Simulation summary

Q: What does r2SCAN meta-GGA give for GeH2K2S4Zn [P-1, No. 2]?
A: The calculated band gap is 3.38 eV.

Q: What does r2SCAN meta-GGA give for C3La2N6 [C2/c, No. 15]?
A: The shear modulus is 27 GPa and the Young's modulus is 73 GPa.

Task: estimate the r2SCAN meta-GGA result for CNb2SiZr [Cmcm, No. 63].
Answer: net magnetic moment 0.00 μB per atom

Q: What does r2SCAN meta-GGA give for Ba16CrGe16Si15 [R3] (remark: the magnetic order is undecided)?
A: The net magnetic moment is 0.09 μB per atom.

Task: estimate the DFT-LDA result for orthorhombic PtSi.
Answer: bulk modulus 204 GPa

Task: estimate the r2SCAN meta-GGA result for HfO4Sn [P2/c, No. 13].
Answer: mean surface energy of the equilibrium shape 1.48 J/m², share of the equilibrium shape on its main form of face 29 %, flatness of the equilibrium shape 1.049, elongation of the equilibrium shape 1.09, sphericity of the equilibrium shape 0.93 and formation energy of a 5 nm particle -2.662 eV per atom

Task: estimate the r2SCAN+rVV10 result for Ge2NbZr2 [P4/mbm, No. 127].
Answer: formation energy -0.86 eV per atom

Task: estimate the r2SCAN meta-GGA result for the (131) surface of CrB-type NbB [Cmcm].
Answer: surface energy 3.34 J/m²

Q: What does r2SCAN+rVV10 give for grumiplucite (Bi2HgS4)?
A: The bulk modulus is 36 GPa.

Q: What does r2SCAN+rVV10 give for a neutral vacancy on the Te sublattice in GeSnTe3 [P-31m, No. 162] (Te-rich)?
A: The formation energy is 0.95 eV.

Q: What does r2SCAN meta-GGA give for CeCuSi2 [Cmcm, No. 63]?
A: The formation energy is -0.62 eV per atom.

Q: What does r2SCAN meta-GGA give for Cu3Ge2Mn2Se8Zn [P-4, No. 81]?
A: The shear modulus is 21 GPa and the Young's modulus is 57 GPa.